Simulation summary

Task: estimate the r2SCAN+U result for Na4MnO4 [P-421c].
Answer: formation energy -1.66 eV per atom

Task: estimate the DFT (r2SCAN) result for Fe4 Ge3 [R-3m].
Answer: formation energy 0.06 eV per atom